{"compound": "monoclinic indium gallium zinc oxide", "space_group": "#10", "system": "Sb-on-Ga substitution, with its cations ordered, net spin 0 μB at charge +2 and 1 μB at charge +1", "method": "HISS", "remark": "one charge is never the lowest (negative U); such values missed their lab check", "vertical electron photoionization energy of the defect in charge state +1 [eV]": 2.21, "vertical PL energy, valence band hole captured by the defect at q = +1 [eV]": 1.84}
{"compound": "β-trisilicon tetranitride", "system": "Zr-on-Si substitution, net spin 1 μB at charge -1 and 0 μB at charge -2", "method": "DD-r²SCAN", "remark": "such values missed their lab check", "vertical electron photoionization energy of the defect in charge state -2 [eV]": 2.73, "vertical PL energy, valence band hole captured by the defect at q = -2 [eV]": 4.22}
{"compound": "monoclinic HfO2", "space_group": "P21/c", "system": "Te on O's site, on the O site with 4 Hf neighbours at a mean 2.20 Å, net spin 1 μB at charge +5 and 0 μB at charge +4, in a metastable form at charge +5", "method": "r2SCAN", "remark": "it has rearranged away from the named sites; one charge is never the lowest (negative U); an unsure charge correction; the host also self-traps holes; such energies were too low in their lab check", "vertical photoionization energy for hole emission from charge state +5 [eV]": 1.09}
{"compound": "α-quartz SiO2", "space_group": "P3221", "system": "Sn on Si's site next to a vacancy of O, net spin 0 μB at charge 0 and 1 μB at charge -1", "method": "HISS", "remark": "such values missed their lab check", "vertical electron photoionization energy of the defect in charge state -1 [eV]": 3.46, "vertical PL energy, valence band hole captured by the defect at q = -1 [eV]": 5.52}
{"compound": "monoclinic gallia", "system": "N-on-O substitution, on the O site with 3 Ga neighbours at a mean 1.91 Å, net spin 1 μB at charge +4 and 0 μB at charge +3", "method": "HSE06", "remark": "it has rearranged away from the named sites; the same atoms are lower as another defect; one charge is never the lowest (negative U); the spin is unsure; the host also self-traps holes; such energies were too low in their lab check", "vertical photoionization energy for hole emission from charge state +4 [eV]": 2.77}
{"compound": "monoclinic zirconium oxide", "system": "Re-on-Zr substitution, net spin 3 μB at charge 0 and 2 μB at charge -1", "method": "r2SCAN", "remark": "such energies were too low in their lab check", "vertical electron photoionization energy of the defect in charge state -1 [eV]": 0.95}